Calculated properties

At the r2SCAN+rVV10//rev-vdW-DF2 level, the decomposition SiH3F* → SiH3* + F* over Si-terminated IrSi(011), indexed with b < a < c (remark: not checked against measurements) shows a reaction energy (each species adsorbed separately) of -1.97 eV. According to r2SCAN with a full core hole, an O atom (neighbours Ga at 1.85 Å (which has 4 O), Ga at 1.85 Å (4 O), Ga at 2.25 Å (5 O)) in Ga2O3 (amorphous) (defect-free, quenched sample 1, 1 eV broadening, energy scale calibrated to ZnO's measured peak) (remark: not checked against measurements; a learned potential made the glass) has a peak cross-section of the O K-edge absorption (1st of 3 peaks) of 1.19 Mb, a peak cross-section of the O K-edge absorption (2nd of 3 peaks) of 0.89 Mb and a peak cross-section of the O K-edge absorption (3rd of 3 peaks) of 0.35 Mb.